a-InGaZnO$_{4}$ (cooling rate 270 K/ps), O atom (bonded to 1 In, 1 Ga and 1 Zn; 3.84 Å from the defect) at interstitial H (charge -1; as H on metal; nearest metals Zn at 1.7 Å, In at 2.0 Å, Zn at 2.1 Å, Ga at 2.7 Å and Ga at 3.4 Å) / DFT (r2SCAN) (remark: such values missed their lab check; a learned potential made the glass; usually not the lowest form at this charge) / quadrupole coupling C_Q of ¹⁷O -5.58 MHz / field-gradient asymmetry η 0.73